Simulation summary

[r²SCAN+rVV10] mono-Cl-terminated Si(100)-(2×1) (one Cl bonded to each dimer atom), etch step Cl2(g) → Cl (near the surface, with no covalent bond to it) + Cl (on a further Si), with none of the surface's bonds parted (the first reaction of Cl2 near the Si-Ge back bond of (*Ge)SiCl3; once the site has reacted with 2 Cl2; Ge in place of two of the site's Si neighbours), A = 1.18 nm² per surface cell (remark: not checked against measurements; includes the strain of a crowded layer): adsorption energy before reaction (negative if bound) = -0.20 eV